Calculated properties

[DFT (PBEsol)] (11-20)-oriented Be2MgP2 surface in P-3m1, no. 164, 10.9 Å thick film: ionization potential (IP) = 4.7 eV
[r2SCAN+rVV10] Au2VNb2 in I4/mmm, no. 139, Ti replacing vanadium (Ti_{V}), 1 in every 5 substituted: N(E) within ~0.4 eV of EF = 0.705 states/eV per atom
[HSE12] SrMnTeO6 in P312, (11-20) surface, 7.6 Å film (remark: doubtful: it includes the strain energy of another functional's geometry): surface energy γ = 1.3 J m⁻²
[PBE0] HfLi2Ba2S5 in C2/m, no. 12: calculated E_gap = 2.6 eV
[r2SCAN meta-GGA] ordered Sc0.5Al0.5N in P3m1, no. 156, In replacing Al (In_{Al}) (site 1 of 2), 1 in every 8 substituted: calculated largest eigenvalue gap in the neighborhood of the Fermi level = 3.523 eV, calculated ε(lowest unoccupied) − ε(highest occupied) = 3.523 eV
[OFR2] (101)-oriented ordered Ta0.5Nb0.5C surface in I41/amd, no. 141, 11.9 Å thick film: N(E) within ~0.2 eV of EF = 0.321 states/eV per atom
[r2SCAN meta-GGA] MgZrSb, (100) film, about 11 Å thick (on the ordered crystal's own axes), with In for the outermost Mg: N(E) within ~0.2 eV of EF = 0.530 states/eV per atom
[DFT (PBEsol)] AlGa4In2Sb7 in Imm2, no. 44, neutral antisite In on the Sb sublattice (In_{Sb}) (next to 1 Al and 3 Ga), 28 atoms per supercell (remark: doubtful): net spin magnetisation per cell = 0.221 Bohr magnetons, largest local magnetic moment (spin contribution) = 0.029 Bohr magnetons
[r2SCAN meta-GGA] La8As3Se5 in R-3m, no. 166, Br replacing Se (Br_{Se}) (site 1 of 3), 1 in every 10 substituted: N(E) within ~0.4 eV of EF = 0.491 states/eV per atom
[AM05] iron disilicide in Cmce, no. 64, Ir replacing Fe (Ir_{Fe}) (site 1 of 2), 1 in every 8 substituted (remark: doubtful: it includes the strain energy of another functional's geometry): substitutional energy = 0.5 eV
[PBEsol+DMFT] MnV3Zr2 in R-3m, no. 166, Ti replacing Zr (Ti_{Zr}), 1 in every 8 substituted: largest screened d-shell local moment in the paramagnetic phase = 0.289 Bohr magnetons, instantaneous d-shell moment (maximum over sites) = 1.998 Bohr magnetons
[r2SCAN+SOC] Ti2Te3 in R-3, no. 148, As replacing Te (As_{Te}), 1 in every 18 substituted: N(E) within ~0.4 eV of EF = 0.708 states/eV per atom
[DFT (PBEsol)] (100)-oriented Ga4Ca surface in I4/mmm, no. 139, 10.8 Å thick film: surface energy γ = 0.7 J m⁻²
[HSE06 hybrid DFT] CoI3 in R-3, no. 148, two-dimensional crystal, 2-layer slab: calculated min. direct gap = 1.776 eV
[r2SCAN+rVV10] Zr2Ti2C3 in C2/m, (001) surface, 15.8 Å film: calculated E_gap = 0.0 eV
[DFT-LDA] (100)-oriented ordered Cd0.6Zn0.4Se0.2Te0.8 surface in I-4m2, no. 119, 8.8 Å thick film: electron affinity (EA) = 4.1 eV